First-principles data

When a Ga atom (bonded to 4 O at 1.82 to 1.88 Å) (the higher in coupling of 2 such) in non-crystalline In–Ga–Zn oxide with [In]:[Ga]:[Zn] = 1:4:1 (melt-quench model no. 7, without defects) is calculated with HSE06 on r2SCAN geometries (remark: such values missed their lab check; a learned potential made the glass), the quadrupole coupling C_Q of ⁷¹Ga is 18.2 MHz.
We ran DFT (r2SCAN) on a Ga atom (bonded to 5 O; to 4 O without the defect; 2.29 Å from the defect) (the lower in coupling of 2 such) at interstitial H (charge -1; as a hydroxyl; nearest metals Ga at 2.3 Å, Ga at 2.3 Å, Zn at 3.0 Å, Ga at 3.0 Å and Ga at 3.1 Å) in Ga-Zn-O in the amorphous phase (Ga:Zn at. ratio 5:1) (remark: such values missed their lab check; a learned potential made the glass; the structure isn't a minimum in HSE06; metals trap two of the electrons) and found that its quadrupole coupling C_Q of ⁷¹Ga is -25.5 MHz and its field-gradient asymmetry η is 0.53.
We ran HSE06 on r2SCAN geometries on a Ga atom (bonded to 4 O; 3.25 Å from the defect) at an O vacancy holding two H (charge 0; as two H on metals; the missing O was bonded to 3 Ga; nearest metals Ga at 1.9 Å, Ga at 1.9 Å, Ga at 2.1 Å, Ga at 3.1 Å and Ga at 3.6 Å) in In-Ga-O in the amorphous phase (In:Ga at. ratio 1:5) (remark: such values missed their lab check; a learned potential made the glass) and found that its quadrupole coupling C_Q of ⁷¹Ga is -17.1 MHz.
We ran DFT (r2SCAN) on a Ga atom (bonded to 4 O; to 5 O without the defect; 2.11 Å from the defect) at an O vacancy (charge +2; the missing O was bonded to 3 Ga; nearest metals Ga at 1.8 Å, Ga at 2.1 Å, Ga at 2.8 Å, In at 3.1 Å and Ga at 3.5 Å) in In-Ga-O in the amorphous phase (In:Ga at. ratio 1:2) (remark: such values missed their lab check; a learned potential made the glass) and found that its quadrupole coupling C_Q of ⁷¹Ga is -21.7 MHz and its field-gradient asymmetry η is 0.61.
When a Ga atom (bonded to 4 O; 2.45 Å from the defect) at two interstitial H from a split H2 (charge 0; as one H on metal and a hydroxyl; the metals nearest to either H are Zn at 1.7 Å, Zn at 1.7 Å, Zn at 2.3 Å, Ga at 2.4 Å and Ga at 2.6 Å) in low-density a-InGaZnO₄ (ρ = 5.53 g/cm³) is calculated with LAK on r2SCAN geometries (remark: such values missed their lab check; a learned potential made the glass), the quadrupole coupling C_Q of ⁷¹Ga is -11.0 MHz.
When a Ga atom (bonded to 4 O at 1.80 to 1.89 Å) in non-crystalline In–Ga–Zn oxide with [In]:[Ga]:[Zn] = 3:2:1 (melt-quench model no. 6, without defects) is calculated with HSE06 on r2SCAN geometries (remark: such values missed their lab check; a learned potential made the glass), the quadrupole coupling C_Q of ⁷¹Ga is 21.7 MHz.
We ran DFT (r2SCAN) on a Ga atom (bonded to 4 O; 2.81 Å from the defect) at an O vacancy (charge +2; the missing O was bonded to 3 In; nearest metals In at 2.7 Å, In at 2.7 Å, Ga at 2.8 Å, In at 2.9 Å and In at 3.2 Å) in In-Ga-O in the amorphous phase (In:Ga at. ratio 1:1) (remark: such values missed their lab check; a learned potential made the glass) and found that its quadrupole coupling C_Q of ⁷¹Ga is -16.5 MHz and its field-gradient asymmetry η is 0.88.
When a Ga atom (bonded to 4 O; 3.78 Å from the defect) at an O vacancy holding two H (charge +2; as one H on metal and a hydroxyl; the missing O was bonded to 4 Zn; nearest metals Zn at 1.8 Å, Zn at 1.9 Å, Zn at 2.1 Å, Zn at 2.4 Å and Zn at 3.4 Å) in Ga-Zn-O in the amorphous phase (Ga:Zn at. ratio 1:2) is calculated with HSE06 on r2SCAN geometries (remark: such values missed their lab check; a learned potential made the glass), the quadrupole coupling C_Q of ⁷¹Ga is 23.0 MHz.